With DFT-r2SCAN, we obtain for the (110) surface of Cs2Sb (Pnma) (8.8 Å film) a VBM depth below vacuum of 1.3 eV. Calculations on Ga6Te3SeS2 (Cm, #8) with r2SCAN+rVV10+SOC yield a computed minimum direct energy gap of 1.315 eV. Calculations on the Ge_B defect in Li2AlBS4 (I-4, #82) (1 out of 8) with DFT-HSE06 yield a substitution energy of 1.7 eV. Calculations on the Ca_Pd defect (site 2 of 2) in TiAl3-type Pd3In (1 out of 24) with r2SCAN+SOC yield a substitution energy of -0.2 eV. With r2SCAN+rVV10, we obtain for the neutral V_Co defect (site 3 of 3) in Y2FeCo3Si4 (P-4m2, #115) (40-atom simulation cell) a DOS near E_F (about ±0.4 eV) of 0.515 states/eV per atom. Calculations on the (100) face of Fe7Co (I4/mmm, #139) (7.9 Å thin film) with DFT-HSE06 yield an electron work function of 4.7 eV. With DFT-HSE06, we obtain for the (100) face of RbKBi2O4 (C2, #5) (16.3 Å thin film) a computed energy gap of 3.0 eV. Calculations on Ta2Ru (P-3m1, #164) with DFT-HSE06 yield a DOS near E_F (about ±0.4 eV) of 0.278 states/eV per atom.